Q: What does r2SCAN give for ScIr2Ga7 (space group I4/mmm)?
A: The ε1 at 633 nm is -1.6 and the imaginary part of the dielectric function at 633 nm is 15.

Q: What does r2SCAN+rVV10 give for In3SnSe6 (space group P21/m)?
A: The volume is 26 Å3/atom.

Task: estimate the r2SCAN result for IrCu6Zn10 intermetallic (space group P-31m, no. 162).
Answer: unscreened free-carrier plasma energy ħω_p 5.49 eV, unscreened plasma energy (minimum over polarisation directions) 5.17 eV, lowest plasmon energy 13.69 eV, −Re(ε)/Im(ε) at a wavelength of 633 nm 0.72, solar absorptivity of the opaque material 27 % and daylight transmittance of a 10 nm film 24 %

Q: What does r2SCAN give for Tl2Cd2TeO6 (space group C2/m, no. 12)?
A: The K0 is 76 GPa.

Task: estimate the HSE06 result for Na2LiTaSe4 (space group P-42m).
Answer: calculated energy gap 3.5 eV

Q: What does r2SCAN+rVV10 shifted to the HSE06 gap give for potassium lithium bromide (KLi2Br3) (space group Immm, no. 71)?
A: The long-wavelength index of refraction is 1.71, the ε∞ is 2.93, the refractive index at 589 nm is 1.74, the long-wavelength birefringence is 0.022, the optical birefringence at 589 nm is 0.024 and the νd is 38.

Task: estimate the r2SCAN+rVV10 shifted to the HSE06 gap result for C8H12O8Si (space group P-421c, no. 114).
Answer: refractive index at 589 nm (E ⊥ c) 1.52 and c-axis refractive index at 589 nm 1.62

Task: estimate the r2SCAN result for Nb4GaSiC2 (space group P-6m2, no. 187).
Answer: formation energy per atom -0.6 eV/atom